Computed values

FeZn (P4/mmm, no. 123) was studied in RPA@PBEsol (remark: doubtful: it includes the strain energy of another functional's geometry), where its enthalpy of formation equals -0.03 eV per atom.